r²SCAN run on MgZnO2 [Pmc2_1, No. 26], Pd_Zn, chemically ordered alloy finished: net atomic charge of Pd from Bader analysis, defect charge state +2 = 1.33 e, net atomic charge of Pd from Bader analysis, defect charge state +1 = 1.12 e, net atomic charge of Pd from Bader analysis, defect charge state 0 = 0.86 e, net atomic charge of Pd from Bader analysis, defect charge state -1 = 0.39 e